magnesium molybdate [Cmcm] was studied in SevenNet-0 (machine-learned potential), where its bulk elastic modulus equals 52 GPa. Within MACE-MPA-0+D3(BJ) (machine-learned potential), ordered AlSe0.5S0.5 [R3m] is found to have a bulk elastic modulus of 37 GPa. Co6SnGeSi [P-6] was studied in MACE-MPA-0 (machine-learned potential), where its bulk elastic modulus equals 155 GPa. CoPtPd2Si4 [Pm] was studied in MACE-MPA-0 (machine-learned potential), where its bulk elastic modulus equals 167 GPa. Within SevenNet-l3i5 (machine-learned potential), GaAl2P2As [Cm] is found to have a bulk elastic modulus of 76 GPa. CaFeO2 [P4/mmm] was studied in GGA-PBEsol, where its bulk elastic modulus equals 128 GPa. Within MACE-MPA-0 (machine-learned potential), RuNiCuAl3 [P3m1] is found to have a bulk elastic modulus of 164 GPa. Within MACE-MPA-0 (machine-learned potential), TiMo3Co8 [P-4m2] is found to have a bulk elastic modulus of 181 GPa. BiAlSe3 [R3c] was studied in MACE-MPA-0 (machine-learned potential), where its bulk elastic modulus equals 45 GPa. Mg4CdO5 [R-3m] was studied in MACE-MPA-0 (machine-learned potential), where its bulk elastic modulus equals 145 GPa. Within SevenNet-0 (machine-learned potential), Ti4TaCN4 [Imm2] is found to have a bulk elastic modulus of 284 GPa. Y2Sc3GaN6 [C2/m] was studied in PET-OMAD-S+D3(BJ) (machine-learned potential), where its bulk elastic modulus equals 192 GPa. SnGeSi10 [Cm] was studied in SevenNet-0 (machine-learned potential), where its bulk elastic modulus equals 79 GPa. TaZn2 [Fd-3m] was studied in revPBE, where its bulk elastic modulus equals 145 GPa. Pd [Fm-3m] was studied in DFT-LDA, where its bulk elastic modulus equals 235 GPa. When it is measured, the bulk modulus is 195 GPa (fcc, 0 K). Within PET-MAD-S 1.6 (machine-learned potential), fluorite-type PtAl2 [Fm-3m] is found to have a bulk elastic modulus of 126 GPa. Within SevenNet-l3i5 (machine-learned potential), PtMnSb [I-4m2] (remark: not the ground state; doubtful) is found to have a bulk elastic modulus of 108 GPa. Within MACE-MPA-0 (machine-learned potential), ordered TiS1.75Te0.25 [R3m] is found to have a bulk elastic modulus of 48 GPa. Within PET-OMat-S (machine-learned potential), Al4PAs2Sb [Amm2] is found to have a bulk elastic modulus of 63 GPa. Within GFN1-xTB (tight binding), SnSi5C6 [Cm] is found to have a bulk elastic modulus of 197 GPa. niobium was studied in PET-OMAD-S (machine-learned potential), where its bulk elastic modulus equals 147 GPa. Experimentally, Nb (Im-3m) has a bulk modulus of 168 GPa (bcc, 293 K, adiabatic). Within MACE-MPA-0 (machine-learned potential), BeHg2Zn2O5 [C2/m] is found to have a bulk elastic modulus of 65 GPa. Within PET-OMAD-S (machine-learned potential), Ga4PN3 [P-43m] (cell parameters taken from Ga4AsN3) is found to have a bulk elastic modulus of 119 GPa. In3GaP4 [P-43m] (on the lattice of In3GaAs4) was studied in PET-OMat-S (machine-learned potential), where its bulk elastic modulus equals 32 GPa. Pb2CdS3 [P-3m1] was studied in GGA-PBE, where its bulk elastic modulus equals 59 GPa. Mg2AsCl [R3m] was studied in PET-OMat-S+D3(BJ) (machine-learned potential), where its bulk elastic modulus equals 30 GPa. Within PET-OMat-S (machine-learned potential), ZnAl6SiN8 [Pm] is found to have a bulk elastic modulus of 189 GPa. Within MACE-MPA-0 (machine-learned potential), Nb2Cd3Sb4 [P-43m] is found to have a bulk elastic modulus of 57 GPa. Within PET-OMat-S (machine-learned potential), Hg3S2Se [P31m] is found to have a bulk elastic modulus of 45 GPa. LaYTa2O8 [C2] was studied in SevenNet-l3i5 (machine-learned potential), where its bulk elastic modulus equals 135 GPa. Hf3SiSe8 [C2/m] was studied in PET-MAD-S 1.6 (machine-learned potential), where its bulk elastic modulus equals 63 GPa. Within MACE-MPA-0 (machine-learned potential), Pb3Si3N8 [P-6] is found to have a bulk elastic modulus of 65 GPa.